{"compound": "zinc-blende GaAs", "space_group": "F-43m", "system": "+4.5% biaxial strain in the (001) plane", "method": "CHGNet 0.3.0+D3(BJ) (machine-learned potential)", "energy relative to the unstrained cell [meV/atom]": 5.609, "mean in-plane stress, positive in tension [GPa]": 0.992}
{"compound": "ScGaAlN3", "space_group": "I4mm", "system": "+4.5% shear strain between [110] and [001]", "method": "PET-MAD-S 1.6 (machine-learned potential)", "energy relative to the unstrained cell [meV/atom]": 12.24, "shear stress [GPa]": 8.981}
{"compound": "rock-salt SrS", "space_group": "Fm-3m", "system": "+1.2% biaxial strain in the (001) plane", "method": "PET-MAD-S 1.6 (machine-learned potential)", "energy relative to the unstrained cell [meV/atom]": 3.144, "mean in-plane stress, positive in tension [GPa]": 1.476}
{"compound": "aluminum antimonide", "space_group": "#216", "system": "(110) plane strained biaxially by -1.5%", "method": "PET-MAD-S 1.6 (machine-learned potential)", "energy relative to the unstrained cell [meV/atom]": 4.327, "mean in-plane stress, positive in tension [GPa]": -1.585}
{"compound": "zinc blende aluminum phosphide", "space_group": "#216", "system": "(110) plane strained biaxially by -1.6%", "method": "PET-OMAD-S (machine-learned potential)", "energy relative to the unstrained cell [meV/atom]": 5.343, "mean in-plane stress, positive in tension [GPa]": -2.628}
{"compound": "ordered Ga0.5Al0.5P", "space_group": "#115", "system": "(110) plane strained biaxially by +1.2%", "method": "PET-OMAD-S (machine-learned potential)", "energy relative to the unstrained cell [meV/atom]": 2.104, "mean in-plane stress, positive in tension [GPa]": 1.382}
{"compound": "stishovite (silica)", "space_group": "#136", "system": "uniaxial strain ε = +1% along [100]", "method": "non-SCC DFTB (tight binding)", "energy relative to the unstrained cell [meV/atom]": 0.759, "uniaxial stress, positive in tension [GPa]": 3.314}
{"compound": "B2NAs", "space_group": "P-4m2", "system": "+3% uniaxial strain along [110]", "method": "revPBE", "energy relative to the unstrained cell [meV/atom]": 8.923, "uniaxial stress, positive in tension [GPa]": 9.922}
{"compound": "zinc blende cadmium telluride", "space_group": "#216", "system": "(001) plane strained biaxially by -1.5%", "method": "PET-OMAD-S (machine-learned potential)", "energy relative to the unstrained cell [meV/atom]": 1.956, "mean in-plane stress, positive in tension [GPa]": -0.605}
{"compound": "sphalerite zinc selenide", "system": "(001) plane strained biaxially by +2%", "method": "Stillinger-Weber (force field)", "energy relative to the unstrained cell [meV/atom]": 5.377, "mean in-plane stress, positive in tension [GPa]": 1.927}
{"compound": "wurtzite silicon carbide", "system": "(11-20) plane strained biaxially by -1.6%", "method": "PBE+D4", "energy relative to the unstrained cell [meV/atom]": 9.467, "mean in-plane stress, positive in tension [GPa]": -9.231}
{"compound": "InNaSe2", "space_group": "#166", "system": "(0001) biaxial strain, ε_∥ = +3.6%, ε_⊥ = 0", "method": "PET-MAD-S 1.6+D3(BJ) (machine-learned potential)", "energy relative to the unstrained cell [meV/atom]": 22.54, "mean in-plane stress, positive in tension [GPa]": 3.952}
{"compound": "SiGe", "space_group": "P-6m2", "system": "-3.6% biaxial strain in the (10-10) plane", "method": "BLYP", "energy relative to the unstrained cell [meV/atom]": 31.52, "mean in-plane stress, positive in tension [GPa]": -6.340}
{"compound": "Be2MgN2", "space_group": "#164", "system": "uniaxial strain ε = -1% along [0001]", "method": "GGA-PBEsol", "energy relative to the unstrained cell [meV/atom]": 1.067, "uniaxial stress, positive in tension [GPa]": -4.031}
{"compound": "B2NP", "space_group": "#115", "system": "(001) plane strained biaxially by -1.5%", "method": "PET-MAD-S 1.6+D3(BJ) (machine-learned potential)", "energy relative to the unstrained cell [meV/atom]": 5.674, "mean in-plane stress, positive in tension [GPa]": -7.109}
{"compound": "AlBN2", "space_group": "P3m1", "system": "+2.4% biaxial strain in the (10-10) plane", "method": "PET-OMat-S (machine-learned potential)", "energy relative to the unstrained cell [meV/atom]": 14.80, "mean in-plane stress, positive in tension [GPa]": 11.73}
{"compound": "Ge2SiC", "space_group": "#115", "system": "uniaxial strain ε = -1% along [001]", "method": "PET-MAD-S 1.6 (machine-learned potential)", "energy relative to the unstrained cell [meV/atom]": 0.807, "uniaxial stress, positive in tension [GPa]": -1.558}
{"compound": "InAlN2", "space_group": "R3m", "system": "+3% biaxial strain in the (0001) plane, other dimensions held", "method": "PET-OMAD-S+D3(BJ) (machine-learned potential)", "energy relative to the unstrained cell [meV/atom]": 25.44, "mean in-plane stress, positive in tension [GPa]": 10.04}
{"compound": "ordered In0.5Al0.5Sb", "space_group": "#115", "system": "(001) plane strained biaxially by -1.5%", "method": "LDA", "energy relative to the unstrained cell [meV/atom]": 3.328, "mean in-plane stress, positive in tension [GPa]": -1.159}
{"compound": "tantalum", "space_group": "#229", "system": "(001) biaxial strain, ε_∥ = +1%, ε_⊥ = 0", "method": "spline MEAM (force field)", "energy relative to the unstrained cell [meV/atom]": 5.340, "mean in-plane stress, positive in tension [GPa]": 4.499}
{"compound": "half-Heusler ScNiSb", "space_group": "F-43m", "system": "+2.25% biaxial strain in the (001) plane, other dimensions held", "method": "PET-OMAD-S+D3(BJ) (machine-learned potential)", "energy relative to the unstrained cell [meV/atom]": 14.71, "mean in-plane stress, positive in tension [GPa]": 5.649}
{"compound": "beryllium", "space_group": "#194", "system": "uniaxial strain ε = -2.4% along [0001]", "method": "optB88-vdW", "remark": "doubtful", "energy relative to the unstrained cell [meV/atom]": 5.238}
{"compound": "ordered Cd0.5Zn0.5S", "space_group": "#115", "system": "(001) plane strained biaxially by -2.4%", "method": "Stillinger-Weber (force field)", "energy relative to the unstrained cell [meV/atom]": 10.18, "mean in-plane stress, positive in tension [GPa]": -3.019}
{"compound": "SnPb2S2Se", "space_group": "#139", "system": "(001) plane strained biaxially by +1.5%", "method": "SCAN", "energy relative to the unstrained cell [meV/atom]": 4.982, "mean in-plane stress, positive in tension [GPa]": 1.977}